{"formula": "OY3", "sg": "No. 182", "case": "at the lattice parameters of Sc3O", "xc": "PBEsol", "room-temperature resistivity [μΩ-cm]": 72}
{"formula": "Ti3W", "sg": "No. 71", "xc": "PBEsol", "remark": "doubtful", "room-temperature resistivity [μΩ-cm]": 60}
{"formula": "TiAl2Si", "sg": "I4/mmm", "case": "on the lattice of ZrAl2Si", "xc": "PBEsol", "room-temperature resistivity [μΩ-cm]": 43}
{"formula": "CCoPdY2", "sg": "No. 123", "xc": "r2SCAN", "room-temperature resistivity [μΩ-cm]": 12}
{"formula": "B2Ni2Y", "sg": "No. 15", "xc": "PBEsol", "room-temperature resistivity [μΩ-cm]": 43}
{"formula": "BCa2Cu", "sg": "No. 160", "xc": "r2SCAN", "room-temperature resistivity [μΩ-cm]": 27}
{"formula": "C3Ti2V", "sg": "No. 71", "xc": "r2SCAN", "room-temperature resistivity [μΩ-cm]": 29}
{"formula": "IrRh", "sg": "No. 59", "xc": "r2SCAN", "room-temperature resistivity [μΩ-cm]": 7}
{"formula": "CaPt2TiZr", "sg": "No. 119", "xc": "PBEsol", "room-temperature resistivity [μΩ-cm]": 24}
{"formula": "CuLaSi2", "sg": "No. 166", "xc": "r2SCAN", "room-temperature resistivity [μΩ-cm]": 34}
{"formula": "GaNi2Sb", "sg": "No. 187", "xc": "PBEsol", "room-temperature resistivity [μΩ-cm]": 8}
{"formula": "InMgNiPd", "sg": "No. 216", "xc": "PBEsol", "room-temperature resistivity [μΩ-cm]": 7}